DFT results

LAK on r²SCAN geometries run on low-density amorphous InGaZnO4 (5.24 g/cm³), O atom (bonded to 2 In, 1 Ga and 1 Zn; 3.96 Å from the defect) at interstitial H (charge -1; as a hydroxyl; nearest metals Zn at 2.5 Å, In at 2.7 Å, In at 2.7 Å, Zn at 3.1 Å and In at 3.3 Å) (remark: such values missed their lab check; a learned potential made the glass; it may ionize in a larger cell; metals trap two of the electrons, and in HSE06 such forms are almost never as stable as charge +1; includes a lasting rearrangement of the glass) finished: C_Q (e²qQ/h) of ¹⁷O = -1.69 MHz